Computed values

[BLYP] Mn2B [I4/mcm], (101) face, 6.4 Å thick layer (remark: doubtful): N(E) within ~0.2 eV of EF = 1.323 states/eV per atom
[DFT-PBE] PtNiGe2 [P21/m]: N(E) within ~0.2 eV of EF = 0.366 states/eV per atom
[WC] Ni, (001) face, 5.2 Å thick layer: N(E) within ~0.2 eV of EF = 1.613 states/eV per atom, spin polarisation near the Fermi level = -76.88 %, maximum local spin moment = 0.763 Bohr magnetons
[DFT-PBE] MoGeSi [Cmmm], (010) surface, 8.1 Å film: N(E) within ~0.2 eV of EF = 0.454 states/eV per atom
[PBE+D3] Sn2SiGe3 [P3m1] (remark: doubtful): N(E) within ~0.2 eV of EF = 0.048 states/eV per atom
[DFT-r2SCAN] B2 ScRu, (110) face, 9.1 Å thick layer: N(E) within ~0.2 eV of EF = 0.872 states/eV per atom
[DFT-PBE] PdNi2 [P-3m1]: N(E) within ~0.2 eV of EF = 1.538 states/eV per atom, Fermi velocity averaged over the Fermi surface = 2.694 10⁵ m/s, spin polarisation near the Fermi level = -76.33 %, maximum local spin moment = 0.749 Bohr magnetons
[DFT (LDA)] CuAlPBr [R3m], two-dimensional crystal, 4 layers thick: N(E) within ~0.2 eV of EF = 0.460 states/eV per atom
[DFT-PBEsol] Pt2GeSi [Pmn21], (100) face, 5.4 Å thick layer (remark: doubtful): N(E) within ~0.2 eV of EF = 0.450 states/eV per atom
[DFT-PBEsol] HfZrCN [R3m], (11-20) face, 9.7 Å thick layer: N(E) within ~0.2 eV of EF = 0.381 states/eV per atom
[AM05] Fe3CoPdNi [Amm2]: N(E) within ~0.2 eV of EF = 0.864 states/eV per atom, spin polarisation near the Fermi level = -54.84 %, maximum local spin moment = 2.716 Bohr magnetons
[DFT-PBE] WMoSi4 [Cmmm] (remark: doubtful): N(E) within ~0.2 eV of EF = 0.086 states/eV per atom